DFT results

r²SCAN+rVV10 predicts that a cubic LaMg (110)/tetragonal MgSiAs₂ (110) junction, coincidence cell 2 (remark: this method failed a lab check: work of separation) has a work of separation of 1.86 J/m².